Computed values

α-cristobalite SiO2(101) with 4.9 F per nm², ligand transfer F* + CH3OH → OCH3* + HF, which hands OCH3 to a top Si atom (originally bonded to 3 O and 1 F), 1.63 nm² cell; HSE06-D3(BJ)//r2SCAN+rVV10 (remark: not checked against measurements); initial-state adsorption energy E_ads (negative values indicate binding) -0.36 eV; energy change of reaction, separated reactants to products after desorption 0.22 eV; reaction energy before product desorption, relative to the separated reactants -0.05 eV; product desorption energy 0.26 eV
Cr-doped antipolar orthorhombic Pbca Hf0.5Zr0.5O2 with 12.5% Cr on the cation sites and 3.12% charge-compensating O vacancies on the O sites, stress-free, one quasi-random Hf14Zr14Cr4O62 cell; r2SCAN+rVV10; average AIM (Bader) charge of Cr 1.87 e; average AIM (Bader) charge of Hf 2.72 e; average AIM (Bader) charge of Zr 2.68 e; average AIM (Bader) charge of O -1.34 e
β-Si3N4(0001) with 6.0 NH2 and 6.0 NH per nm², band of the symmetric Si-N stretch of N bonded to Hf and two Si (one mode per cell) at the reacting site after the step N-HfCl(NH2)2* + NH3 → N-Hf(NH2)3* + HCl (earlier: HfCl4 binds at N-H and loses Cl as HCl, then NH3 replaces the grafted group's Cl with NH2, releasing HCl (twice)), 1.5 nm² cell; r2SCAN+rVV10 (remark: the product may have lower forms; less sure, as it couples to atoms that were held); proportion of the band due to the named motion 28 %
a-InGaO (In:Ga = 1:2), O atom (bonded to 1 In and 2 Ga at 1.85 to 2.13 Å), defect-free, quenched sample 6; r2SCAN meta-GGA (remark: such values missed their lab check; a learned potential made the glass); ¹⁷O quadrupole coupling C_Q (eQV_zz/h) 4.83 MHz; electric field gradient asymmetry parameter 0.59